Calculated properties

AgLa₂Y [I-4m2]
functional: r²SCAN
bulk resistivity × MFP, c direction: 16.96 10⁻¹⁶ Ω m²

Sc2ZrGaN [P4/mmm]
functional: r²SCAN
bulk resistivity × MFP, c direction: 13.87 10⁻¹⁶ Ω m²

Sc₂HfZnN [P4/mmm], cell parameters taken from Sc₂TiZnN
functional: r²SCAN
bulk resistivity × MFP, c direction: 15.52 10⁻¹⁶ Ω m²

Ag3Te2 [P4mm]
functional: r²SCAN
bulk resistivity × MFP, c direction: 31.69 10⁻¹⁶ Ω m²